formula, space group, case, theory, remark, result
platinum dialuminide, Fm-3m, "Cl bound to the Al vacancy, Cl next to 4 Pt and 6 Al", r2SCAN meta-GGA, "not checked against measurements; a lower, broken-up form of the interstitial isn't counted", interstitial Cl–vacancy binding energy without zero-point correction (positive = attractive) 2.60 eV; vacancy trapping energy of interstitial chlorine with zero-point correction (positive when trapping is favorable) 2.60 eV
tantalum heminitride, P-31m, "Cl bound to the N vacancy, the lowest of the inequivalent N sites, Cl next to 6 Ta", r²SCAN+rVV10 on rescaled r²SCAN geometries, "not checked against measurements; the lowest interstitial has a host atom off its site, which may take a high barrier to reach", "interstitial Cl–vacancy binding energy without zero-point correction (positive = attractive) 2.50 eV; E_b(Cl–vacancy) for interstitial Cl (positive = bound, incl. r²SCAN ZPE) 2.49 eV"
RuAl, Pm-3m, "Cl trapped at a vacancy of Al, Cl next to 8 Ru and 6 Al", PBEsol on rescaled r²SCAN geometries, "not checked against measurements; the lone vacancy reconstructs, with one Ru atom moved from its own site to a site of Al", "interstitial Cl–vacancy binding energy without zero-point correction (positive = attractive) 4.41 eV; E_b(Cl–vacancy) for interstitial Cl (positive = bound, incl. r²SCAN ZPE) 4.45 eV"
elemental ruthenium, P63/mmc, "bound vacancy–chlorine pair, Cl next to 9 Ru", r2SCAN meta-GGA, "not checked against measurements; the small cell strains the interstitial, raising its energy", interstitial Cl–vacancy binding energy without zero-point correction (positive = attractive) 5.97 eV; vacancy trapping energy of interstitial chlorine with zero-point correction (positive when trapping is favorable) 6.01 eV
Ru2Al3, I4/mmm, "Cl bound to the Ru vacancy, Cl next to 4 Ru and 5 Al, one Al atom moved from its own site to a site of Ru", PBEsol on rescaled r²SCAN geometries, not checked against measurements, "interstitial Cl–vacancy binding energy without zero-point correction (positive = attractive) 3.07 eV; E_b(Cl–vacancy) for interstitial Cl (positive = bound, incl. r²SCAN ZPE) 3.09 eV"
RhAl, Pm-3m, "Cl trapped at a vacancy of Rh, Cl next to 8 Al and 5 Rh", RPBE on rescaled r²SCAN geometries, "not checked against measurements; the small cell strains the interstitial, raising its energy", "interstitial Cl–vacancy binding energy without zero-point correction (positive = attractive) 4.00 eV; E_b(Cl–vacancy) for interstitial Cl (positive = bound, incl. r²SCAN ZPE) 4.04 eV"
tantalum(IV) carbide, Fm-3m, "Cl bound to the Ta vacancy, Cl next to 5 Ta and 9 C, host C displaced off the lattice sites", RPBE on rescaled r²SCAN geometries, "not checked against measurements; the small cell strains the interstitial, raising its energy", "interstitial Cl–vacancy binding energy without zero-point correction (positive = attractive) 4.54 eV; E_b(Cl–vacancy) for interstitial Cl (positive = bound, incl. r²SCAN ZPE) 4.54 eV"
palladium, Fm-3m, "bound vacancy–chlorine pair, Cl next to 12 Pd", RPBE on rescaled r²SCAN geometries, "not checked against measurements; run without spin, though r2SCAN would give the crystal moments", "interstitial Cl–vacancy binding energy without zero-point correction (positive = attractive) 2.82 eV; E_b(Cl–vacancy) for interstitial Cl (positive = bound, incl. r²SCAN ZPE) 2.86 eV"
Mo3Al, Pm-3n, "Cl trapped at a vacancy of Mo, Cl next to 3 Al and 6 Mo", PBEsol on rescaled r²SCAN geometries, not checked against measurements, "interstitial Cl–vacancy binding energy without zero-point correction (positive = attractive) 5.88 eV; E_b(Cl–vacancy) for interstitial Cl (positive = bound, incl. r²SCAN ZPE) 5.91 eV"
titanium disilicide, Fddd, "Cl bound to the Si vacancy, Cl next to 5 Ti and 9 Si", RPBE on rescaled r²SCAN geometries, not checked against measurements, "interstitial Cl–vacancy binding energy without zero-point correction (positive = attractive) 4.69 eV; E_b(Cl–vacancy) for interstitial Cl (positive = bound, incl. r²SCAN ZPE) 4.69 eV"
CoAl, Pm-3m, "Cl trapped at a vacancy of Co, Cl next to 8 Al and 5 Co", PBEsol on rescaled r²SCAN geometries, "not checked against measurements; run without spin, though r2SCAN would give the crystal moments; the small cell strains the interstitial, raising its energy", "interstitial Cl–vacancy binding energy without zero-point correction (positive = attractive) 3.75 eV; E_b(Cl–vacancy) for interstitial Cl (positive = bound, incl. r²SCAN ZPE) 3.79 eV"
Al3Sc, Pm-3m, "Cl trapped at a vacancy of Al, Cl next to 8 Al and 4 Sc", r²SCAN+rVV10 on rescaled r²SCAN geometries, not checked against measurements, "interstitial Cl–vacancy binding energy without zero-point correction (positive = attractive) 3.49 eV; E_b(Cl–vacancy) for interstitial Cl (positive = bound, incl. r²SCAN ZPE) 3.52 eV"
gold dialuminide, Fm-3m, "Cl bound to the Au vacancy, Cl next to 8 Al", r²SCAN+rVV10 on rescaled r²SCAN geometries, "not checked against measurements; it has a very soft mode at the vacancy, so its vibrations are rough", "E_b(Cl–vacancy) for interstitial Cl (positive = bound, incl. r²SCAN ZPE) 2.89 eV"